a-InGaZnO4 at a low density of 4.75 g/cm³, Ga atom (bonded to 4 O; 3.84 Å from the defect) at an O vacancy holding one H (charge -1; as H on metal; the missing O was bonded to 3 In; nearest metals In at 2.0 Å, In at 2.2 Å, In at 2.3 Å, Ga at 3.2 Å and Zn at 3.6 Å) by LAK on r2SCAN geometries (remark: such values missed their lab check; a learned potential made the glass; it may ionize in a larger cell; metals trap two of the electrons, and in HSE06 such forms are almost never as stable as charge +1) -> quadrupole interaction constant C_Q of the ⁷¹Ga nucleus -22.8 MHz